DFT results

| Formula | Symmetry | System | Method | Remark | Result |
|---|---|---|---|---|---|
| nitrided SiO$_{2}$/4H-SiC(11$\bar{2}$0) | - | Si dangling bond (backed by two C and one N) (charge +1; 0.9 Å into the 4H-SiC from the interface; nearest its centre are Si at 0.0 Å, N at 1.7 Å and C at 1.8 Å) in a stack | PBEsol on HSE06 geometries | atoms' shifts narrowly missed their lab check; one small model of the interface | initial-state shift in the 2p binding energy of one silicon atom caused by the defect centered 0.0 Å away 1.73 eV; initial-state shift in the 1s binding energy of one nitrogen atom caused by the defect centered 1.7 Å away 1.14 eV; initial-state ΔBE(C 1s) due to the defect (avg. of 2 atoms, 1.8 Å from defect center) 1.10 eV; initial-state ΔBE(Si 2p) due to the defect (avg. of 2 atoms, 2.8 Å from defect center) 0.73 eV; initial-state shift in the 2p binding energy of one silicon atom caused by the defect centered 2.9 Å away 0.75 eV; defect-induced Si 2p core-level binding energy shift (initial-state approximation, mean of 3 atoms at 3.1 Å from the defect centre, lower-valued of 2 groups there) 0.54 eV |
| β-Si$_{3}$N$_{4}$(0001) with 6.0 × 10¹⁴ cm⁻² OH and 6.0 × 10¹⁴ cm⁻² NH | - | reaction O-[C3H9Si]* + Hf(NMe2)4 → O-Hf(NMe2)3* + [C3H9Si]NMe2 (Hf(NMe2)4 = tetrakis(dimethylamido)hafnium) at a full inhibitor layer of (dimethylamino)trimethylsilane (bound by SiMe3(NMe2) + H* → SiC3H9* + C2H7N; 2.0 per nm²), less one molecule per cell,, 1.50 nm² cell | rev-vdW-DF2//r²SCAN+rVV10 | not checked against measurements; the separated products may be too high; the slab has a lower form | reaction energy including product desorption, relative to the separated reactants -0.57 eV |
| TiI4 adsorbed on bare Si(100), with buckled dimers (p(2×2)) | - | coverage 0.85 per nm², intact | r²SCAN+rVV10 | this method missed its lab check; at best metastable, as a reacted form is lower in r2SCAN+rVV10 | electronic adsorption energy ΔE$_{ads}$, exothermic negative -2.84 eV |
| an Al dangling bond (backed by three N) near the interface of Si3N4 on the polar faces of Al0.25Ga0.75N | - | 0.7 Å into the Al0.25Ga0.75N from interface 1, the metal face, (0001), of Al0.25Ga0.75N against Si3N4, total charge +1, reaction: Al-H + H on an anion → bare Al + H2 | hybrid DFT (HSE06) | one path at one site in one model; not checked against measurements | reactant-state energy relative to the separated neutral dangling bond, H$_{2}$ gas molecule and hole at the top of the Al$_{0.25}$Ga$_{0.75}$N valence band -3.87 eV; E(TS) − E(neutral DB) − E(H$_{2}$, gas) − E(hole at Al$_{0.25}$Ga$_{0.75}$N VBM) -2.78 eV; FS energy vs. bare neutral DB, H$_{2}$(g) and a hole at the Al$_{0.25}$Ga$_{0.75}$N VB edge -2.97 eV |
| interstitial oxygen just below the aluminum-terminated (001) surface of θ-phase CuAl$_{2}$ | - | the most weakly bound atom of an adsorbed layer of 9.6 O atoms/nm² (7 per cell), with the others left on the surface, most stable site up to 2.15 Å deep | RPBE on rescaled rev-vdW-DF2 geometries | the same calculation in rev-vdW-DF2 missed its lab check on pure metals; the layer reconstructs the surface, and other reconstructions may be lower; a host atom moved far off its site | relative energy vs. surface O -0.19 eV |
| amorphous InGaZnO$_{4}$ (a-InGaZnO$_{4}$) | - | O atom (bonded to 1 In and 2 Ga; 3.51 Å from the defect) at an O vacancy holding one H (charge +1; as H on metal; the missing O was bonded to 1 In, 1 Ga and 2 Zn; nearest metals Ga at 1.9 Å, In at 2.3 Å, Zn at 2.6 Å, Zn at 3.1 Å and In at 3.6 Å) | DFT (r2SCAN) | not checked against measurements; a learned potential made the glass; includes a lasting rearrangement of the glass; without the cell's charged background, about 0.2 eV higher per unit of positive charge; with the core hole its sign may differ | initial-state chemical shift of the O 1s binding energy from its mean in the defect-free film -0.21 eV; defect-induced initial-state shift in the O 1s binding energy of the same atom -0.05 eV |
| bare TiN(100) | - | trimethoxy(propyl)silane adsorbed, 1.16 nm² cell | r²SCAN+rVV10 | not checked against measurements; crowded by its periodic images | molecular E$_{ads}$, negative for exothermic adsorption -2.31 eV |
| V_O in amorphous Ga-Zn-O (Ga:Zn = 1:2 at. ratio) | - | 156-atom sample no. 7 | HSE06 (relaxed in HSE06) | a learned potential made the glass; not checked against measurements; corrected for the glass's own relaxation | long-range migration barrier from the lowest-energy site, charge state +2 1.62 eV |
| threefold-coordinated (sp²) amorphous BN | - | one NH3 molecule, at one cell's lowest site, centred 1.93 Å from the nearest atom of the undisturbed glass, closest contact N to B 1.58 Å, at rest | r²SCAN+rVV10 | the glass is a bond-switching model; bonds of the glass change; for the intact gas, which may also react with the glass | Bader charge q$_{mol}$ of the molecule -0.03 e; max. bond length (molecule) 1.041 Å; displacement of the most displaced atom of the amorphous host 0.59 Å; deformation energy of the glass 1.48 eV |
| attack of OH⁻, accompanied by N(CH$_{3}$)$_{4}$⁺, that cleaves the Si–O bond of Si(OSiH$_{3}$)$_{2}$(OH)-OSiH$_{3}$ (a molecular model of SiO$_{2}$) in water | - | 3 further explicit waters, etchant at 1 mol/L, its parts already together, associative path | r²SCAN-D4/SMD//B3LYP-D4 | this method missed its lab check | maximum Gibbs energy rise from the reactants or any minimum to a later transition state at 25 °C 65.5 kJ mol⁻¹; log10 of the pseudo-first-order Eyring rate constant per bond in s⁻¹ at 25 °C and 1 mol/L preassociated etchant 1.3 |
| Ta(NH)Cl* on the N-terminated ε-TaN(10$\bar{1}$1) surface | - | - | RPBE//rev-vdW-DF2 | the same calculation in rev-vdW-DF2 missed its lab check | formation energy ΔE$_{f}$ with respect to solid tantalum and gaseous HCl, NH$_{3}$ and H$_{2}$ -2.67 eV |
| gas-phase reaction SiI3N(C(CH3)(NCH3))(CH3) → CH3NC(CH3)NCH2 + SiHI3 | - | - | rev-vdW-DF2//PBE0-D3(BJ) | not checked against measurements | enthalpy of reaction at 298 K 203.2 kJ mol⁻¹ |
| α-Ti | P63/mmc | S on Ti's site | DFT (PBEsol) | this method missed its lab check | trace of the relaxation volume tensor -7.6 Å^3; rate of change of formation energy with (001) in-plane biaxial tensile strain -11 meV/%; lowest slope of formation energy vs. tensile strain among defect orientations, uniaxial stress along [100] -80 meV/%; highest slope of formation energy vs. tensile strain among defect orientations, uniaxial stress along [100] 151 meV/% |
| vacancy-compensated Mg-doped Pca2₁ ZrO$_{2}$, Mg on 3.12% of cation sites and vacancies on 1.56% of O sites | - | (111) film at +3% biaxial strain, one quasi-random Zr31MgO63 cell, lowest unconstrained path found for polarization reversal in 32 formula units | DFT (r2SCAN) | not checked against measurements; the polar phase is strongly distorted | energy barrier for polarization reversal 10.2 meV per formula unit |
| amorphous SiO$_{2}$ surface model (OH coverage = 4.1 nm⁻²) | - | band of the N-C stretch of CH3 bonded to N (mixed with the C-C stretch of CH3 bonded to C; 2 modes per cell) at the reacting site after the step O-H* + O-Hf(NEtMe)3* → (O)2Hf(NEtMe)2* + HNEtMe (earlier: Hf(NEtMe)4 binds at O-H and loses NEtMe as HNEtMe), 1.5 nm² cell | DFT (PBEsol) | not checked against measurements; one small patch, and a learned potential made the glass; the product may have lower forms; rough, from few k-points | in-plane IR intensity per cell (x + y) 310 km/mol |
| ruthenium atom replacing aluminum at the Σ3 [1$\bar{1}$0](112) symmetric tilt grain boundary in RuAl of CsCl type | - | one antisite atom per 0.87 nm² | RPBE | not checked against measurements | Rice-Wang strengthening energy per antisite atom (positive = strengthening, negative = embrittling), antisite atom at its most stable site on either fracture surface 0.63 eV |
| hydrogenated amorphous silicon carbonitride (SiCN:H) with 39% H (modelled as Si36N22C28H54) | - | one N2 molecule, at one cell's lowest site, centred 3 Å from the nearest atom of the undisturbed glass, closest contact N to H 2.77 Å, at rest | r²SCAN+rVV10 | the glass is a bond-switching model | Bader charge q$_{mol}$ of the molecule -0.02 e; separation of the bonded atoms in the molecule 1.112 Å; displacement of the most displaced atom of the amorphous host 0.11 Å; deformation energy of the glass 0.00 eV |
| formation of Zr(N(CH$_{3}$)$_{2}$)F$_{3}$ and SiH$_{3}$F from ZrF$_{4}$ and SiH$_{3}$N(CH$_{3}$)$_{2}$ by gas-phase ligand exchange | - | - | PBE0-D3(BJ)//ωB97X-D3(BJ) | not checked against measurements | ΔH$_{rxn}$ at 298 K 22.6 kJ mol⁻¹ |
| bilayer of H-WSTe (S-W-Te from the bottom) on MoSe2 midway between AbA BcB and AbA CaC stacking | - | sites lettered from the bottom, anions in capitals, strained to a common lattice | HSE06-D3(BJ) on r²SCAN+rVV10 geometries | not checked against measurements; sensitive to the layer spacing, which this method didn't relax | energy relative to AbA BcB stacking 34.37 meV per unit cell |
| clean (110) facet of Mo | - | MoCl5 adsorbed on a full inhibitor layer of 3-hexyne (bound by hexyne → C6H9* + ½ H2; 3.3 per nm²), 1.54 nm² cell | r²SCAN+rVV10 | not checked against measurements; the adsorbed precursor is ionized, so this holds only at about one per cell | molecular E$_{ads}$, negative for exothermic adsorption -1.66 eV |
| bare, unpassivated (0001) surface of the α polymorph of Al$_{2}$O$_{3}$ | - | F atom (bonded to Si, and to Al of the surface; F-Si 1.74 Å, F-surface Al 1.84 Å) of intact adsorbed SiF4, coverage 0.73 per nm² | HSE06 ΔSCF on r²SCAN+rVV10 geometries | its lab check passed, but had no case like this; partly dissociated, with a bond stretched by over 18%; a bond of the surface opens | F 1s BE (vs. E$_{vac}$ of the adsorbate-free surface, one-point calibration to experiment) 692.64 eV |
| HF-aided breaking of the Si-Si bond by H2O under aqueous conditions in silicon modeled as the cluster Si(OH)$_{3}$-SiH$_{3}$ | - | 3 further explicit waters, etchant at 1 mol/L, associative path | r²SCAN-D4/SMD//B3LYP-D4 | this method missed its lab check | maximum Gibbs energy rise from the reactants or any minimum to a later transition state at 25 °C 97.1 kJ mol⁻¹; common logarithm of the transition-state theory (TST) rate per bond per second in 1 molar etchant at 25 °C -4.2 |
| gas-phase reaction SbH2(NEt2) → SbH + HNEt2 | - | - | ωB97M-V//PBE0-D3(BJ) | not checked against measurements | enthalpy of reaction at 298 K 65.7 kJ mol⁻¹; reaction Gibbs free energy at 298 K and 1 bar 22 kJ mol⁻¹; reaction Gibbs free energy at 500 K and 1 bar -8 kJ mol⁻¹; reaction Gibbs free energy at 700 K and 1 bar -37 kJ mol⁻¹ |
| P21/c ZrO$_{2}$ co-doped with 3.12% Gd and 3.12% Sc on the cation sublattice, charge-compensated by vacancies on 1.56% of O sites | - | stress-free, one quasi-random Zr30GdScO63 cell | HSE06 on r²SCAN+rVV10 geometries | not checked against measurements | relative energy with respect to the ferroelectric Pca2_1 phase -56.1 meV per formula unit |